When the removal of one surface atom as TiCl4(g) on originally unterminated anatase TiO2(001) in which 7.0 oxygen atoms per nm² have each been exchanged for 2 chlorine (1.28 nm² surface cell) is calculated with r²SCAN+rVV10 (remark: not checked against measurements; a rebuilt layer, which a real surface needn't reach; an upper bound; the starting surface has a lower form), the ΔE_removal at the most favorable site found, with any ligands drawn from the surface is 2.36 eV.
We ran rev-vdW-DF2//r²SCAN+rVV10 on the removal of one surface atom as CCl2(g) on clean C(100)-(2×1) surface of diamond, with symmetric dimers, after uptake of 4.0 Cl atoms/nm² (1.01 nm² surface cell) (remark: not checked against measurements; an upper bound; r2SCAN+rVV10's magnetism here may be an artefact) and found that its ΔE_removal at the most favorable site found, with any ligands drawn from the surface is 9.05 eV.
We ran RPBE//r²SCAN+rVV10 on the removal of one surface atom as HfF4(g) on fluorinated monoclinic HfO2(001) carrying 7.6 μ-F per nm², after 5.7 HF per nm² have adsorbed (1.05 nm² surface cell) (remark: not checked against measurements; a rebuilt layer, which a real surface needn't reach; an upper bound; the starting surface has a lower form) and found that its ΔE_removal at the most favorable site found, with any ligands drawn from the surface is 1.32 eV.
We ran RPBE//r²SCAN+rVV10 on the removal of one surface atom as SiCl(g) on Cl-covered buckled-dimer Si0.5Ge0.5(100)-p(2×2) (1.6 Cl per nm², starting from the bare surface) (1.23 nm² surface cell) (remark: not checked against measurements; an upper bound; one random arrangement of the alloy) and found that its ΔE_removal at the most favorable site found, with any ligands drawn from the surface is 3.94 eV.
When the removal of one surface atom as Ru(g) on Ru(10-10) slab, initially bare, with H surface coverage of 17.4 atoms per square nanometre (0.92 nm² surface cell) is calculated with r²SCAN+rVV10 (remark: not checked against measurements; an upper bound; r2SCAN+rVV10's magnetism here may be an artefact), the ΔE_removal at the most favorable site found, with any ligands drawn from the surface is 7.87 eV.
We ran RPBE//r²SCAN+rVV10 on the removal of one surface atom as Ir(g) on Ir(100) slab, initially bare, with O surface coverage of 0.9 atoms per square nanometre (1.18 nm² surface cell) (remark: not checked against measurements; an upper bound) and found that its ΔE_removal at the most favorable site found, with any ligands drawn from the surface is 7.27 eV.
When the removal of one surface atom as SiF4(g) on originally adsorbate-free Si(111) in the (2×2) adatom/rest-atom reconstruction, with 11.7 F nm⁻² added by adsorption (1.53 nm² surface cell) is calculated with HSE06//r²SCAN+rVV10 (remark: not checked against measurements; a rebuilt layer, which a real surface needn't reach; an upper bound), the ΔE_removal at the most favorable site found, with any ligands drawn from the surface is 1.57 eV.
When the removal of one surface atom as SiBr4(g) on 4H-SiC(0001) surface with every top-layer Si capped by one H, after 12.2 H per nm² are exchanged for Br (0.98 nm² surface cell) is calculated with rev-vdW-DF2//r²SCAN+rVV10 (remark: not checked against measurements; a rebuilt layer, which a real surface needn't reach; an upper bound; on the hexagonally stacked one of this polytype's two terraces), the ΔE_removal at the most favorable site found, with any ligands drawn from the surface is -0.54 eV.
When the removal of one surface atom as HfF4(g) on initially clean HfN(100) after adsorption of 4.9 F atoms per nm² (0.81 nm² surface cell) is calculated with RPBE//r²SCAN+rVV10 (remark: not checked against measurements; an upper bound; r2SCAN+rVV10's magnetism here may be an artefact), the ΔE_removal at the most favorable site found, with any ligands drawn from the surface is 4.19 eV.
When the removal of one surface atom as AgO(g) on Ag(100) slab, initially bare, with O surface coverage of 24.1 atoms per square nanometre (1.33 nm² surface cell) is calculated with rev-vdW-DF2//r²SCAN+rVV10 (remark: not checked against measurements; a rebuilt layer, which a real surface needn't reach; an upper bound; the slab may be too thin), the ΔE_removal at the most favorable site found, with any ligands drawn from the surface is 4.45 eV.
We ran RPBE//r²SCAN+rVV10 on the removal of one surface atom as InBr2(g) on initially clean InP(110) after adsorption of 12.2 Br atoms per nm² (1.47 nm² surface cell) (remark: not checked against measurements; a rebuilt layer, which a real surface needn't reach; an upper bound) and found that its ΔE_removal at the most favorable site found, with any ligands drawn from the surface is 1.63 eV.
We ran r²SCAN+rVV10 on the removal of one surface atom as GeCl4(g) on initially bare rutile GeO2(110), after replacing 2.8 O per nm² by 2 Cl each (1.07 nm² cell) (remark: not checked against measurements; an upper bound; sensitive to the slab's thickness) and found that its ΔE_removal at the most favorable site found, with any ligands drawn from the surface is 3.04 eV.
We ran rev-vdW-DF2//r²SCAN+rVV10 on the removal of one surface atom as GeHCl2(g) on Ge(100)-(2×1), with one H on each dimer atom, after adsorbing 3.1 HCl per nm² (1.28 nm² cell) (remark: not checked against measurements; a rebuilt layer, which a real surface needn't reach; an upper bound) and found that its ΔE_removal at the most favorable site found, with any ligands drawn from the surface is 2.56 eV.
We ran r²SCAN+rVV10 on the removal of one surface atom as W(g) on W(110) slab, initially bare, with N surface coverage of 1.2 atoms per square nanometre (0.85 nm² surface cell) (remark: not checked against measurements; an upper bound) and found that its ΔE_removal at the most favorable site found, with any ligands drawn from the surface is 9.62 eV.
We ran RPBE//r²SCAN+rVV10 on the removal of one surface atom as Al(g) on Al(100) slab, initially bare, with S surface coverage of 9.4 atoms per square nanometre (1.27 nm² surface cell) (remark: not checked against measurements; a rebuilt layer, which a real surface needn't reach; an upper bound) and found that its ΔE_removal at the most favorable site found, with any ligands drawn from the surface is 3.10 eV.
When the removal of one surface atom as NO(g) on initially bare ZrN(100), after adsorbing 9.5 O per nm² (0.84 nm² cell) is calculated with r²SCAN+rVV10 (remark: not checked against measurements; a rebuilt layer, which a real surface needn't reach; an upper bound; the slab may be too thin), the ΔE_removal at the most favorable site found, with any ligands drawn from the surface is 8.97 eV.